DFT results

[AM05] AuCuSn8 (C222): formation energy from the elements = -0.07 eV/atom
[GGA-PBE] rhombohedral InGa₂AlO₆ (R3, rhombohedral), (0001) in-plane biaxial strain of -1.5%: average volume per atom = 10.2 Å³/atom
[GGA-PBEsol] orthorhombic HfSn₃O₈ (Pmmm, orthorhombic), at p = 4.5 GPa: reciprocal of the direction-averaged inverse hole effective mass = 0.960 m₀
[PET-OMat-S (machine-learned potential)] tetragonal Ti₂PN (P4/mmm, tetragonal) (remark: without LO-TO splitting): highest-frequency Γ mode without LO–TO splitting = 501 cm⁻¹
[r²SCAN] rhombohedral NiCO₃ (R-3c, rhombohedral): cell length a = 4.597 Å, lattice parameter c = 14.62 Å, density = 4.420 g cm⁻³, mean NN distance = 1.445 Å [lab value: a = 4.598, c = 14.723 Å (calcite type, 299 K, X-ray diffraction), density 4.39 g/cm³ (calcite type)]
[revPBE] orthorhombic TiW₂ (Cmmm, orthorhombic), (001) in-plane biaxial strain of +0.75%: electronic DOS in a window of about ±0.2 eV centered on the Fermi energy = 1.009 states/eV per atom, elastic strain energy = 1.874 meV atom⁻¹, mean in-plane stress (negative in compression) = 2.297 GPa
[GGA-PBE] monoclinic Ta₃VC₄ (P2₁/m, monoclinic), (001) in-plane biaxial strain of -2%: electronic DOS in a window of about ±0.4 eV centered on the Fermi energy = 0.368 states/eV per atom
[PET-OMat-S (machine-learned potential)] trigonal TiMoN (P3m1, trigonal): B_0 = 224 GPa
[PET-OMat-S (machine-learned potential)] PbSi2C3 (P3m1), at 6 GPa: average volume per atom = 12.5 Å³/atom
[GGA-PBEsol] orthorhombic Mn₃Co₃In₂N₂ (Pmmm, orthorhombic): net spin moment = 0.65 μB/atom
[GGA-PBE] Ni6GeSi2 (P-62m): electronic DOS in a window of about ±0.2 eV centered on the Fermi energy = 0.420 states/eV per atom
[GGA-PBEsol] BaSrIrO4 (I4mm), +1.6% biaxial strain in the (001) plane: (001) out-of-plane strain = -0.877 %
[SCAN] cubic Sb₂Pb₂O₇ (Fd-3m, cubic) (remark: doubtful: the cells may differ in a second way, such as a distortion that only some of them made, so their differences needn't come from the stated change): electronic DOS in a window of about ±0.4 eV centered on the Fermi energy = 0.234 states/eV per atom
[r²SCAN+SOC] Ge2Sn3 (R-3m) (remark: doubtful): electronic DOS in a window of about ±0.2 eV centered on the Fermi energy = 0.031 states/eV per atom
[GGA-PBE] monoclinic IrPt₃Si₄ (Pm, monoclinic) (remark: without LO-TO splitting): highest-frequency Γ mode without LO–TO splitting = 416 cm⁻¹
[PET-OMAD-S (machine-learned potential)] orthorhombic Cu₃AsP₂Cl₂ (Fmm2, orthorhombic): lowest q = 0 optical phonon frequency ν_opt (minus sign if imaginary) = -48.25 cm⁻¹